DFT results

* GaCoRuV [P4mm]: HSE N(E) within ~0.2 eV of E<sub>F</sub> 0.328 states/eV per atom, near-E<sub>F</sub> spin polarization 80.54 %, maximum site-projected spin moment 1.492 μB
* CuV<sub>3</sub> [Cmmm]: HSE N(E) within ~0.2 eV of E<sub>F</sub> 0.654 states/eV per atom, mean Fermi velocity ⟨v<sub>F</sub>⟩ 4.532 10⁵ m/s
* MoV<sub>6</sub>, (100) film, t<sub>film</sub> ≈ 9 Å, surface ∥ parent {332}_cubic: r²SCAN N(E) within ~0.2 eV of E<sub>F</sub> 1.281 states/eV per atom
* VTi<sub>2</sub>Si<sub>3</sub> [Amm2]: HISS N(E) within ~0.2 eV of E<sub>F</sub> 0.296 states/eV per atom